Simulation summary

When monoclinic W₁₈O₄₉ is calculated with BLYP, the local spin moment on W is 0.00 μB.